Calculated properties

Formula	Space group	Case	Method	Remark	ρ$_{ph}$(300 K) in the ab plane [micro-ohm cm]	Phonon-limited resistivity along the c axis at 300 K [micro-ohm cm]	Total EPC strength λ	Electron mean free path λ (300 K) [nm]
BaAl$_{2}$H$_{2}$	P$\bar{3}$m1, trigonal	on the lattice of BaGa2H2	DFT (PBEsol)	doubtful	20.41	25.68	0.091	35.87
Hf$_{3}$IrAl$_{3}$Si$_{2}$	P$\bar{6}$2m, hexagonal	-	r2SCAN meta-GGA	-	109.6	211.2	1.177	2.328
Mo4Al3	P6/mmm	on the lattice of Nb4Al3	DFT (PBEsol)	doubtful	212.3	93.09	2.540	1.255
ScTi$_{5}$	P$\bar{6}$2m, hexagonal	on the lattice of ScHf5	DFT (PBEsol)	doubtful	183.0	275.5	1.020	0.925
ordered Mo$_{2}$BSn$_{0.5}$Ge$_{0.5}$	P$\bar{6}$m2, hexagonal	-	r2SCAN meta-GGA	-	24.11	57.66	0.479	5.085
CuInSn	P6$_{3}$mc, hexagonal	on the lattice of AuInSn	DFT (PBEsol)	-	21.25	26.89	0.971	4.668
TiRhZn	P$\bar{3}$m1, trigonal	-	r2SCAN meta-GGA	-	37.95	53.63	0.386	5.146
ZnLaNi$_{2}$As$_{2}$	P$\bar{3}$m1, trigonal	-	r2SCAN meta-GGA	-	68.20	83.87	0.744	3.024